Simulation summary

Crystal; System; Functional; Remark; Quadrupole coupling constant C_Q of ¹¹⁵In [MHz]; Electric-field-gradient (EFG) asymmetry η
melt-quenched amorphous InGaZnO₄ (quench rate 270 K/ps); In atom (bonded to 5 O at 2.05 to 2.20 Å), defect-free, quenched sample 4; r2SCAN; "such values missed their lab check, which had only other elements; a learned potential made the glass"; 275; 0.72